Compound; Space group; Theory; Remark; Energy relative to the P3221 phase [meV per atom]
rock-salt HgS; Fm-3m; LDA (VWN); doubtful: it includes the strain energy of another functional's geometry; 83.15
NaCl-type HgTe; -; PET-MAD-S 1.6 (machine-learned potential); -; 108.6